Computed values

r²SCAN with semicore states run on low-density a-InGaZnO4 (ρ = 5.53 g/cm³), In atom (bonded to 5 O at 2.09 to 2.43 Å), pristine, quenched model 1 (remark: such values missed their lab check, which had only other elements; a learned potential made the glass) finished: C_Q(¹¹⁵In) = -199 MHz